With DFT-PBEsol, we obtain for TiTaReAu (space group P4/nmm, no. 129) an elastic shear modulus of 103 GPa and an elastic modulus (E) of 268 GPa.

Calculations on WSi2N4 (space group R3m, no. 160) with r²SCAN+rVV10 yield an elastic shear modulus of 102 GPa and an elastic modulus (E) of 247 GPa.

With r²SCAN+U, we obtain for CaNiO3 (space group R-3, no. 148) an elastic shear modulus of 59 GPa and an elastic modulus (E) of 157 GPa.

With r²SCAN+U, we obtain for GeMoO4 (space group P21/c, no. 14) an elastic shear modulus of 118 GPa and an elastic modulus (E) of 304 GPa.

Calculations on GeSeS (space group I212121) with r²SCAN+rVV10 yield an elastic shear modulus of 16 GPa and an elastic modulus (E) of 39 GPa.

Calculations on AgSbS2 (silver antimony sulfide) (space group Pnma, no. 62) with r²SCAN+D4 yield an elastic shear modulus of 12 GPa and an elastic modulus (E) of 33 GPa.

Calculations on Y3InAs2Te2 (space group R-3m) with DFT (r2SCAN) yield an elastic shear modulus of 31 GPa and an elastic modulus (E) of 75 GPa.

Calculations on Bi2NiO6 (space group P321) with r²SCAN+U yield an elastic shear modulus of 56 GPa and an elastic modulus (E) of 148 GPa.

Calculations on wurtzite-stannite copper cadmium germanium sulfide with DFT (r2SCAN) yield an elastic shear modulus of 30 GPa and an elastic modulus (E) of 79 GPa.

Calculations on HfTa2B2 (space group P42/mnm, no. 136) with DFT (r2SCAN) yield an elastic shear modulus of 165 GPa and an elastic modulus (E) of 401 GPa.

With DFT (r2SCAN), we obtain for LaPrSn6 (space group Fm-3m, no. 225) an elastic shear modulus of 27 GPa and an elastic modulus (E) of 71 GPa.

With r²SCAN+rVV10, we obtain for Pd2PtBi2Sb (space group P63/mmc) an elastic shear modulus of 28 GPa and an elastic modulus (E) of 79 GPa.

Calculations on ScMo2O6 (space group P21) with r²SCAN+U yield an elastic shear modulus of 96 GPa and an elastic modulus (E) of 250 GPa.

With DFT (r2SCAN), we obtain for AcAsSe (space group Pnma) an elastic shear modulus of 34 GPa and an elastic modulus (E) of 87 GPa.

Calculations on NaPdIn2Pb2 (space group Cmcm) with DFT (r2SCAN) yield an elastic shear modulus of 17 GPa and an elastic modulus (E) of 45 GPa.

With DFT (r2SCAN), we obtain for TaPt9Sn2 (space group P-3m1) an elastic shear modulus of 74 GPa and an elastic modulus (E) of 201 GPa.

With DFT (r2SCAN), we obtain for BaLaAlTiO6 (space group P4mm) an elastic shear modulus of 120 GPa and an elastic modulus (E) of 298 GPa.

Calculations on Ni3N (space group P6322) with DFT (r2SCAN) yield an elastic shear modulus of 80 GPa and an elastic modulus (E) of 213 GPa.

Calculations on CsAlW2O8 (cesium aluminum tungstate) (space group P-3m1, no. 164) with r²SCAN+rVV10 yield an elastic shear modulus of 30 GPa and an elastic modulus (E) of 73 GPa.

Calculations on Mg3(PO4)2 (trimagnesium phosphate) (space group Cmce, no. 64) with DFT (r2SCAN) yield an elastic shear modulus of 87 GPa and an elastic modulus (E) of 217 GPa.

Calculations on NaBC (space group P-6m2) with DFT (r2SCAN) yield an elastic shear modulus of 117 GPa and an elastic modulus (E) of 276 GPa.

Calculations on Pb2TeF2 (space group I4/mmm, no. 139) with r²SCAN+rVV10 yield an elastic shear modulus of 21 GPa and an elastic modulus (E) of 56 GPa.

Calculations on Ce2Ta2C3 (space group C2/m) with DFT-PBEsol yield an elastic shear modulus of 124 GPa and an elastic modulus (E) of 305 GPa.

With DFT (r2SCAN), we obtain for Ti30WMo6N39 (space group P-31m) an elastic shear modulus of 186 GPa and an elastic modulus (E) of 459 GPa.